{"formula": "TiCo2NiAl2", "sg": "Amm2, #38", "xc": "LDA", "remark": "doubtful: it includes the strain energy of another functional's geometry", "E_f [eV per atom]": -0.64}
{"formula": "VWIn", "sg": "P3m1, #156", "xc": "rev-vdW-DF2", "E_f [eV per atom]": 0.29}
{"formula": "ordered Zr1.5Ti1.5Ir", "sg": "R32, #155", "xc": "OFR2", "remark": "doubtful: it includes the strain energy of another functional's geometry", "E_f [eV per atom]": -0.48}
{"formula": "TaZrAl4", "sg": "F-43m, #216", "xc": "PET-OMAD-S (machine-learned potential)", "E_f [eV per atom]": -0.36}
{"formula": "Ag2In2STe3", "sg": "C2", "xc": "HSE06", "E_f [eV per atom]": -0.44}
{"formula": "Au2ZnGeS4", "sg": "Pmn21", "xc": "PET-OMat-S (machine-learned potential)", "E_f [eV per atom]": -0.26}
{"formula": "RaSr2PdO5", "sg": "Immm, #71", "xc": "r2SCAN", "E_f [eV per atom]": -2.26}
{"formula": "Pd7PbAs2", "sg": "I4/mmm, #139", "xc": "r2SCAN", "E_f [eV per atom]": -0.37}
{"formula": "ordered Cd0.4Zn0.6Se", "sg": "I-4m2, #119", "xc": "PBEsol+D3(BJ)+SOC", "remark": "doubtful: it includes the strain energy of another functional's geometry", "E_f [eV per atom]": -0.53}
{"formula": "Ga4B3As7", "sg": "R3, #146", "xc": "MS0", "remark": "doubtful: it includes the strain energy of another functional's geometry", "E_f [eV per atom]": -0.15}
{"formula": "MoNbSe2Te2", "sg": "P3m1", "xc": "r2SCAN+rVV10", "E_f [eV per atom]": -0.50}
{"formula": "Mg2HfTiIr2Zn2", "sg": "P-4m2, #115", "xc": "rev-vdW-DF2", "E_f [eV per atom]": -0.48}